Simulation summary

hybrid DFT (HSE06) run on Zn2LaAuTe4 [P2/m], at 3 GPa finished: calculated electronic band gap = 0.00 eV